DFT results

Formula & Symmetry & Functional & Result \\
\hline
Pd$_{8}$Si & #59 & DFT-r2SCAN & net magnetization 0.00 μB per atom \\
Pr$_{2}$PdGeRu$_{2}$O$_{12}$ & #149 & r²SCAN+rVV10 & average volume per atom 12.9 Å³/atom \\
Re$_{2}$TcO$_{6}$ & #162 & r²SCAN+U & shear modulus G 139 GPa; elastic modulus 357 GPa \\
Lu2BeO4 & I-42d & DFT-r2SCAN & average volume per atom 12.3 Å³/atom \\